First-principles data

At the r²SCAN with spin–orbit coupling level, Na14Zn2S9 in P-3 shows a VB spin splitting of 0.00 meV, a linear spin-splitting coefficient for holes of 0.00 eV Å, a spin splitting of the conduction band of 0.00 meV and a conduction-band spin-splitting constant α of 0.00 eV Å.
According to r²SCAN with spin–orbit coupling, Al2SnO4 in Ama2 has a VB spin splitting of 0.00 meV, a spin splitting of the conduction band of 0.00 meV and a conduction-band spin-splitting constant α of 0.06 eV Å.
At the r²SCAN with spin–orbit coupling level, TlHgPF6 in Cm shows a VB spin splitting of 0.00 meV, a linear spin-splitting coefficient for holes of 0.13 eV Å and a spin splitting of the conduction band of 380 meV.
At the r²SCAN with spin–orbit coupling level, Cs4SiS4 in P42/nmc shows a VB spin splitting of 0.00 meV, a linear spin-splitting coefficient for holes of 0.00 eV Å, a spin splitting of the conduction band of 0.00 meV and a conduction-band spin-splitting constant α of 0.00 eV Å.
According to r²SCAN with spin–orbit coupling, Rb4CdU3O12 in Im-3m has a VB spin splitting of 0.00 meV, a linear spin-splitting coefficient for holes of 0.00 eV Å, a spin splitting of the conduction band of 0.00 meV and a conduction-band spin-splitting constant α of 0.00 eV Å.
According to r²SCAN with spin–orbit coupling, K3Ac2ScS6 in C2/m has a VB spin splitting of 0.00 meV, a linear spin-splitting coefficient for holes of 0.00 eV Å, a spin splitting of the conduction band of 0.00 meV and a conduction-band spin-splitting constant α of 0.00 eV Å.
At the r²SCAN with spin–orbit coupling level, Rb3YNb2O8 in P-3m1 shows a VB spin splitting of 0.00 meV, a linear spin-splitting coefficient for holes of 0.00 eV Å, a spin splitting of the conduction band of 0.00 meV and a conduction-band spin-splitting constant α of 0.00 eV Å.
According to r²SCAN with spin–orbit coupling, KNa2TlCl6 in R3 has a VB spin splitting of 19 meV, a linear spin-splitting coefficient for holes of 0.09 eV Å and a spin splitting of the conduction band of 0.00 meV.
According to r²SCAN with spin–orbit coupling, Fr2ZrI6 in Fm-3m has a VB spin splitting of 0.00 meV, a linear spin-splitting coefficient for holes of 0.00 eV Å, a spin splitting of the conduction band of 0.00 meV and a conduction-band spin-splitting constant α of 0.00 eV Å.
At the r²SCAN with spin–orbit coupling level, PbSe in P63/mmc shows a VB spin splitting of 0.00 meV, a linear spin-splitting coefficient for holes of 0.00 eV Å, a spin splitting of the conduction band of 0.00 meV and a conduction-band spin-splitting constant α of 0.00 eV Å.
According to r²SCAN with spin–orbit coupling, BaGePoO6 in P-6c2 has a VB spin splitting of 1 meV and a spin splitting of the conduction band of 0.00 meV.
According to r²SCAN with spin–orbit coupling, natrotantite (Na2Ta4O11) has a VB spin splitting of 0.00 meV, a linear spin-splitting coefficient for holes of 0.00 eV Å, a spin splitting of the conduction band of 0.00 meV and a conduction-band spin-splitting constant α of 0.00 eV Å.
According to r²SCAN with spin–orbit coupling, H9Si3N in P-1 has a VB spin splitting of 0.00 meV, a linear spin-splitting coefficient for holes of 0.00 eV Å, a spin splitting of the conduction band of 0.00 meV and a conduction-band spin-splitting constant α of 0.00 eV Å.
According to r²SCAN with spin–orbit coupling, CsAlH in R-3m has a VB spin splitting of 0.00 meV, a linear spin-splitting coefficient for holes of 0.00 eV Å, a spin splitting of the conduction band of 0.00 meV and a conduction-band spin-splitting constant α of 0.00 eV Å.
At the r²SCAN with spin–orbit coupling level, C16H14CdN2O6 in C2/c shows a VB spin splitting of 0.00 meV, a linear spin-splitting coefficient for holes of 0.00 eV Å, a spin splitting of the conduction band of 0.00 meV and a conduction-band spin-splitting constant α of 0.00 eV Å.
At the r²SCAN with spin–orbit coupling level, MoO2F2 in Pmc21 shows a VB spin splitting of 0.00 meV, a spin splitting of the conduction band of 54 meV and a conduction-band spin-splitting constant α of 0.24 eV Å.
At the r²SCAN with spin–orbit coupling level, Li3In(BO3)2 in P21/c shows a VB spin splitting of 0.00 meV, a linear spin-splitting coefficient for holes of 0.00 eV Å, a spin splitting of the conduction band of 0.00 meV and a conduction-band spin-splitting constant α of 0.00 eV Å.
At the r²SCAN with spin–orbit coupling level, LaGeF7 in P21/c shows a VB spin splitting of 0.00 meV, a linear spin-splitting coefficient for holes of 0.00 eV Å, a spin splitting of the conduction band of 0.00 meV and a conduction-band spin-splitting constant α of 0.00 eV Å.
At the r²SCAN with spin–orbit coupling level, PdThTe2 in P3m1 shows a VB spin splitting of 26 meV, a linear spin-splitting coefficient for holes of 0.33 eV Å and a spin splitting of the conduction band of 29 meV.
At the r²SCAN with spin–orbit coupling level, KMgSbTe3 in P21/m shows a VB spin splitting of 0.00 meV, a linear spin-splitting coefficient for holes of 0.00 eV Å, a spin splitting of the conduction band of 0.00 meV and a conduction-band spin-splitting constant α of 0.00 eV Å.
According to r²SCAN with spin–orbit coupling, Rb3Li2TiF9 in P-3m1 has a VB spin splitting of 0.00 meV, a linear spin-splitting coefficient for holes of 0.00 eV Å, a spin splitting of the conduction band of 0.00 meV and a conduction-band spin-splitting constant α of 0.00 eV Å.
According to r²SCAN with spin–orbit coupling, CsRbPdSe2 in Imm2 has a VB spin splitting of 0.00 meV, a linear spin-splitting coefficient for holes of 0.13 eV Å and a spin splitting of the conduction band of 7 meV.
According to r²SCAN with spin–orbit coupling, Li2BaGeS4 in I-42m has a VB spin splitting of 0.00 meV and a spin splitting of the conduction band of 0.00 meV.
At the r²SCAN with spin–orbit coupling level, NaLa(CO3)2 in Pmc21 shows a VB spin splitting of 0.00 meV and a spin splitting of the conduction band of 0.00 meV.